Computed values

We ran hybrid DFT (HSE06) on the (110) surface of Pd7SnP2 [Fmmm, #69] (4.0 Å thick film) and found that its electron work function is 4.62 eV.
We ran PBEsol+SOC on the (110) surface of CoPt3 [Pmmm, #47] (8.8 Å thick film) and found that its electron work function is 5.54 eV.
We ran DFT (r2SCAN) on the (10-10) surface of GdPdTl [P-62m] (13.3 Å film) and found that its electron work function is 3.41 eV.
We ran HISS on the (100) surface of Ru3Co3Ni2Al4 [P2/m] (6.1 Å film) (remark: doubtful) and found that its electron work function is 4.53 eV.
We ran DFT-PBEsol on the (110) surface of TiIrCuAl [F-43m, #216] (8.5 Å thick film) and found that its electron work function is 4.40 eV.
When the (001) surface of ScZr4N4 [I4/m, #87] (9.1 Å thick film) is calculated with TASK, the electron work function is 1.91 eV.
We ran hybrid DFT (HSE06) on a slab model of the (100) surface of BaIn3Bi (roughly 7 angstroms thick) and found that its electron work function is 3.57 eV.
We ran DFT-PBEsol on a (100) film of Ta4Rh5 (about 8 Å thick ({110} on the underlying cubic axes), with Cu for the outermost Rh) and found that its electron work function is 4.38 eV.